First-principles data

- HfO₂:Ba (Pca2₁, 3.12% cation-site substitution, 1.56% of O sites vacant for charge balance), uniform switching with polar-spacer interchange, (111) film, ε_biax = 0%, one quasirandom Hf₃₁BaO₆₃ cell: r2SCAN+rVV10 (remark: this method missed its lab check; another path to the same state is lower; real films switch at far lower fields) forward intrinsic coercive field (maximum-slope estimate from the switching path) 15.2 MV/cm, intrinsic Ec from the steepest slope of the path (backward) 11.4 MV/cm
- w-AlN:Sc with Sc at 20.8% of cation sites, no applied stress, one quasirandom Al₃₈Sc₁₀N₄₈ supercell, single-domain homogeneous reversal by way of the h-BN-type structure: PBEsol (remark: the same calculation in r2SCAN+rVV10 missed its lab check; real films switch at far lower fields) forward intrinsic coercive field (maximum-slope estimate from the switching path) 16.0 MV/cm, intrinsic Ec from the steepest slope of the path (backward) 16.0 MV/cm